Simulation summary

Compound  Space group  Method  Real part of the dielectric function at 633 nm  Imaginary part of the dielectric function at 633 nm
SrMgAg2Ge  Imm2  DFT-r2SCAN  -0.80  15
Sc$_{3}$PtGa$_{3}$Ge$_{2}$ (scandium platinum gallium germanide)  #189  DFT-r2SCAN  13  23
Ti-Au-In compound Ti$_{3}$AuIn$_{2}$  #123  DFT-r2SCAN  0.21  16
La3CoAg  C2/m  DFT-r2SCAN  -5.6  21
CaLa$_{2}$YSe$_{4}$ (calcium lanthanum yttrium selenide)  #10  r²SCAN+rVV10  -0.12  3.1
Ir$_{2}$RhFe$_{2}$Y$_{2}$B$_{4}$  #69  DFT-r2SCAN  3.5  18
Sc-Hf-Ir-Pt compound ScHfIrPt  #216  DFT-r2SCAN  -8.2  6.4
Ta5Mo4  P-3m1  DFT-r2SCAN  -0.07  22
HfTi$_{2}$Si$_{2}$ (hafnium titanium silicide)  #127  DFT-r2SCAN  3.5  20
Ti10Sb6P  P-31m  DFT-r2SCAN  0.65  16
Y$_{2}$La$_{2}$CSb$_{2}$  #139  r²SCAN+rVV10  6.9  7.2
Tl$_{2}$AgHg$_{2}$Br$_{8}$ (thallium silver mercury bromide)  #12  r²SCAN+rVV10  5.3  1.1
Sr-Ca-Rh compound Sr$_{3}$CaRh  #12  DFT-r2SCAN  -4.3  7.6
Y-Ni-Ga-Al compound Y$_{2}$Ni$_{3}$Ga$_{4}$Al  #115  DFT-r2SCAN  -6.0  14
Sr-Pt-Al compound SrPt$_{2}$Al$_{2}$  #129  DFT-r2SCAN  -12  15
Gd-Zn-Ga compound GdZnGa  #194  DFT-r2SCAN  -1.7  16
Y-Au-Zn-Al compound Y$_{2}$Au$_{3}$Zn$_{4}$Al  #115  DFT-r2SCAN  -9.7  9.2
Zr6IrAl2  P-62m  DFT-r2SCAN  2.9  22
Fe-Cu-Zn compound FeCuZn$_{2}$  #166  DFT-r2SCAN  -9.4  16
Ba3SrTe2O9  P-3m1  DFT-r2SCAN  1.3  1.6
La-Ga-Al compound LaGa$_{2}$Al$_{4}$  #65  DFT-r2SCAN  -16  38
Ca$_{2}$Au$_{4}$ZnSi$_{3}$ (calcium gold zinc silicide)  #115  DFT-r2SCAN  -2.8  14
Sr-La-Pt compound SrLaPt$_{2}$  #38  DFT-r2SCAN  6.9  15
Y-Cu-Au compound Y$_{3}$CuAu$_{2}$  #164  DFT-r2SCAN  -3.8  5.2
LaMg5  P6/mmm  DFT-r2SCAN  -13  17
Ca$_{3}$Cu$_{2}$Zn$_{2}$Si$_{4}$ (calcium copper zinc silicide)  #71  DFT-r2SCAN  6.7  15
PrPt$_{3}$B (praseodymium platinum boride)  #99  DFT-r2SCAN  1.5  36
Sr2Au2SbP  P-6m2  r²SCAN+rVV10  18  15
GeTeSe  #71  r²SCAN+rVV10  12  4.4
Sr-Mg-Pt compound SrMg$_{2}$Pt  #63  DFT-r2SCAN  -9.1  9.5
Sc3Au5  P-62m  DFT-r2SCAN  1.9  16
La-Rh-Cu compound LaRh$_{3}$Cu$_{2}$  #191  DFT-r2SCAN  -11  26